When trifluoroacetylacetone (enol) adsorbed on hydroxylated monoclinic ZrO2(-111), with 4.5 bridging OH per nm² (coverage 0.75 per nm², intact) is calculated with r2SCAN+rVV10 (remark: at best metastable, as a reacted form is lower in r2SCAN+rVV10; a bond of the surface opens), the shortest bond from adsorbate O to surface Zr is 2.23 Å, the shortest bond from adsorbate C to surface O is 1.41 Å, the largest change in C-C bond length on adsorption is 0.135 Å, the largest change in C-O bond length on adsorption is 0.119 Å and the largest change in O-H bond length on adsorption is 0.025 Å.